Calculated properties

With r²SCAN+rVV10, we obtain for YScSb2 in R-3m a band centre from the Fermi level (filled shells, Sb 5p) of -2.39 eV. Calculations on AlGa$_{4}$Zn$_{3}$Y$_{2}$ in P$\bar{4}$m2 with r2SCAN yield an interband ε2 (3 eV) of 21 and an interband ε2 (5 eV) of 7.7.